Calculations on hexagonal Nb3YSe6 (P63/mcm) with r2SCAN yield a computed band gap of 0.44 eV.

With r2SCAN, we obtain for SrCaNi4Ge2 (P-6m2) a computed band gap of 0.00 eV.

Calculations on RbBa2Bi3O9 (P-3m1) with r2SCAN yield a computed band gap of 0.00 eV.

With r2SCAN, we obtain for tetragonal SnRh5Y2Si2 (P4/mbm) a computed band gap of 0.00 eV.